{"compound": "NiAs-type TiAs", "space_group": "P63/mmc", "system": "at 4 GPa", "method": "HSE06", "V/N [Å3/atom]": 16.8}